{"compound": "Ba4Ge3O10", "space_group": "I4/mmm", "system": "+1.5% uniaxial strain along [110], other dimensions held", "method": "PET-MAD-S 1.6+D3(BJ) (machine-learned potential)", "remark": "without LO-TO splitting", "highest Γ-point phonon frequency [cm^-1]": 613}
{"compound": "trigonal KNaPH", "space_group": "P3m1, no. 156", "method": "vdW-DF2", "elastic stiffness coefficient c13 [GPa]": 4.28, "elastic stiffness coefficient c33 [GPa]": 28.57, "elastic stiffness coefficient c44 [GPa]": 3.61, "Poisson's ratio (Hill)": 0.298, "polycrystalline longitudinal sound velocity [km/s]": 4.182, "transverse wave speed c_T in a polycrystalline solid [km/s]": 2.243}
{"compound": "rhombohedral Ti7NbC4", "space_group": "R3m, no. 160", "method": "MACE-MPA-0 (machine-learned potential)", "remark": "without LO-TO splitting", "highest Γ-point phonon frequency [cm^-1]": 667}
{"compound": "rhombohedral GeSc2Se4", "space_group": "R3m, no. 160", "method": "TM", "remark": "doubtful: the gap is so narrow that the bands may be crossed or inverted", "calculated bandgap energy [eV]": 0.1}
{"compound": "Cd2Zn2S3Se", "space_group": "R3m", "method": "HSE06 hybrid DFT", "atomic volume [A^3/atom]": 23}
{"compound": "monoclinic GaAlSSe2", "space_group": "Cc, no. 9", "system": "-1.5% biaxial strain parallel to (001)", "method": "r2SCAN meta-GGA", "remark": "without LO-TO splitting", "highest Γ-point phonon frequency [cm^-1]": 486}
{"compound": "hexagonal LaAu4Sn", "space_group": "P6/mmm, no. 191", "method": "r2SCAN+SOC", "formation energy from the elements [eV atom⁻¹]": -0.5}
{"compound": "orthorhombic Ga3AlN3Sb", "space_group": "Amm2, no. 38", "method": "MACE-MPA-0 (machine-learned potential)", "atomic volume [A^3/atom]": 15}
{"compound": "orthorhombic Zr3Co4Ge4", "space_group": "Immm, no. 71", "system": "-1.6% biaxial strain parallel to (001)", "method": "DFT (PBEsol)", "atomic volume [A^3/atom]": 14}
{"compound": "hexagonal Ni3Sn", "system": "+1.6% biaxial strain parallel to (10-10)", "method": "r2SCAN meta-GGA", "electronic density of states near the Fermi level (within about 0.2 eV) [states/eV per atom]": 0.609, "energy difference ΔE with respect to the unstrained lattice [meV/atom]": 6.408, "average in-plane stress (σ_xx + σ_yy)/2 (tensile > 0) [GPa]": 4.916}
{"compound": "rhombohedral TaSe2 (tantalum(IV) selenide)", "space_group": "R-3m, no. 166", "system": "ε_[11-20] = -1.5%, uniaxial", "method": "rVV10", "remark": "without LO-TO splitting", "highest Γ-point phonon frequency [cm^-1]": 254}
{"compound": "KSe", "space_group": "Immm", "method": "DFT-LDA", "remark": "doubtful: it includes the strain energy of another functional's geometry", "formation energy from the elements [eV atom⁻¹]": -0.9}
{"compound": "NaGaSi", "space_group": "P63/mmc", "method": "DFT (PBEsol)", "formation energy from the elements [eV atom⁻¹]": -0.1}
{"compound": "rhombohedral ordered PbSi1.5Ge2.5", "space_group": "R3m, no. 160", "method": "AM05", "electronic density of states near the Fermi level (within about 0.2 eV) [states/eV per atom]": 0.135}
{"compound": "rhombohedral YAlCO", "space_group": "R-3m, no. 166", "method": "r2SCAN meta-GGA", "atomic volume [A^3/atom]": 13}
{"compound": "YHfPdCu", "space_group": "F-43m", "method": "HSE06 hybrid DFT", "atomic volume [A^3/atom]": 20}